{"formula": "MgCu2SiS4", "sg": "Pmn21", "case": "+1% biaxial strain in the (001) plane", "xc": "r2SCAN0", "calculated band gap [eV]": 4.02, "experiment": "unstrained MgCu2SiS4 (orthorhombic, Pmn21): band gap 3.2 eV"}
{"formula": "1T-platinum disulfide", "sg": "P3̄m1, trigonal", "case": "+2.25% [112̄0]/[0001] shear strain", "xc": "DD-r2SCANH", "calculated band gap [eV]": 1.12, "experiment": "unstrained PtS2 (P-3m1): band gap 0.95 eV (layer-type structure)"}
{"formula": "AgCuAu₃Sn₃", "sg": "P3m1, trigonal", "case": "ε_biax = +3% in the (101̄0) plane", "xc": "PBEsol", "calculated band gap [eV]": 0.00}
{"formula": "YB6", "sg": "Pm-3m", "case": "+1% biaxial strain in the (110) plane", "xc": "HSE06", "calculated band gap [eV]": 0.00}
{"formula": "InAl5N6", "sg": "P3m1", "case": "-3% biaxial strain in the (0001) plane", "xc": "LDA", "calculated band gap [eV]": 1.13}
{"formula": "La₅Cd₂Sn", "sg": "I4/mcm, tetragonal", "case": "ε_biax = -3.6% in the (001) plane", "xc": "WC", "calculated band gap [eV]": 0.00}
{"formula": "Mg₃LaSc₂", "sg": "P4/mmm, tetragonal", "xc": "revTPSS", "calculated band gap [eV]": 0.00}
{"formula": "C28H14O6", "sg": "P21/c", "case": "at 4 GPa", "xc": "r2SCANh", "calculated band gap [eV]": 0.99}
{"formula": "AgBiSiSe₄", "sg": "I4̄, tetragonal", "xc": "PBE0", "calculated band gap [eV]": 2.17}
{"formula": "MnMoIr₆", "sg": "P6̄m2, hexagonal", "case": "parallel spin alignment", "xc": "rev-vdW-DF2", "calculated band gap [eV]": 0.00}
{"formula": "GeTeF₆", "sg": "R3̄, rhombohedral", "case": "at 15 gigapascals", "xc": "HSE06", "calculated band gap [eV]": 3.27}
{"formula": "lanthanum ferrite", "sg": "Imma, orthorhombic", "case": "ε_biax = +1.6% in the (001) plane", "xc": "HSE06", "remark": "doubtful", "calculated band gap [eV]": 1.85}